Formula  Functional  Remark  Migration barrier of the Si_Mo–V_Mo complex in the [1-10] direction [eV]  Migration barrier of the Si_Mo–V_Mo complex in the [33-2] direction [eV]  Si interstitial/interstitialcy migration energy, [1-10] direction [eV]  Si interstitial/interstitialcy migration energy, [33-2] direction [eV]
Si diffusion along the Σ11 (113)[1-10] symmetric tilt grain boundary in bcc Mo  DFT (r2SCAN)  this method missed its lab check  1.63  2.59  1.07  2.54